Calculated properties

With HSE06 on r2SCAN geometries, we obtain for an H atom (neighbours Zn at 1.72 Å (which has 3 O), In at 1.91 Å (5 O); nearest O at 2.80 and 2.87 Å) at an O vacancy holding one H (charge -1; as H on metal; the missing O was bonded to 2 In and 2 Zn; nearest metals Zn at 1.9 Å, In at 2.0 Å, In at 2.5 Å, Zn at 2.8 Å and In at 3.5 Å) in InGaZnO4 (amorphous, quench rate = 270 K/ps) (remark: such values missed their lab check, which had only other elements; a learned potential made the glass; metals trap two of the electrons, and in HSE06 such forms are almost never as stable as charge +1; includes a lasting rearrangement of the glass) a quadrupole coupling C_Q of ²H of 0.044 MHz and a field-gradient asymmetry η of 0.72.

With DD-PBE0 on HSE06 geometries, we obtain for a defect pair of the carbon interstitial and the nitrogen interstitial (C_i–N_i) in Si (silicon) (charge 0, spin 1/2, about Cs symmetry, nucleus: Si with 4 Si at 2.33 to 2.36 Å, 3.15 Å from the atom with the most spin, mean of 2 alike) a net spin on the atom (in its Voronoi cell) of 0.036 electrons.

With r2SCAN, we obtain for a pair of hydrogen interstitials in Ru (ruthenium) (P6_3/mmc, no. 194) (pair at 2.25 Å in a cell of 96 lattice sites, bridged by 3 host atoms, 6 Ru in the first shell of each H) a change in the relaxation volume on pairing of 0.0 Å³, a largest displacement of a host atom of 0.06 Å, a Bader charge of H of -0.20 e and a shortest H-Ru distance of 1.91 Å.

With ωB97X-D3(BJ), we obtain for the MoO2Cl2 + Al(C2H5)3 → MoO2(C2H5)Cl + Al(C2H5)2Cl ligand-exchange transition state in the gas phase (on the singlet potential energy surface) a Mo-Cl distance (breaking bond) of 2.23 Å, a Mo-Cl Mayer bond order (breaking bond) of 1.09, a Al-C distance (breaking bond) of 2.01 Å, a Al-C Mayer bond order (breaking bond) of 0.90, a Mo-C distance (forming bond) of 3.21 Å and a Mo-C Mayer bond order (forming bond) of 0.16.

Calculations on an oxygen–silicon divacancy (V_O–V_Si) in α-quartz silica (P3_221, no. 154) (total magnetic moment 1 μB for q = +1 and 0 μB for q = 0) with HSE06 (remark: one charge is never the lowest (negative U); such values missed their lab check) yield an effective phonon energy (charge +1, along the +1/0 configuration coordinate) of 33 meV, a relaxation energy (charge 0, from the geometry of charge +1) of 2.11 eV, a Huang Rhys factor (charge 0, from the geometry of charge +1) of 48, an effective phonon energy (charge 0, along the +1/0 configuration coordinate) of 39 meV and an emission width at 0 K (electron capture at charge +1) of 0.76 eV.

Calculations on N at the Σ5 (001) twist grain boundary in bcc Mo (one solute atom per 0.99 nm²) with PBEsol (remark: only its sign in r2SCAN was checked against measurements) yield a Rice-Wang change in the work of separation per solute atom (negative if embrittling) (solute at its most stable site on either fracture surface) of -0.48 eV.

With HISS, we obtain for a cobalt substitutional on hafnium (Co_Hf) in monoclinic hafnium oxide (total magnetic moment 4 μB for q = -1 and 3 μB for q = -2) a mass-weighted displacement ΔQ between the charge states (-1/-2) of 2.01 amu^½ Å and a largest displacement of an atom between the charge states (-1/-2) of 0.17 Å.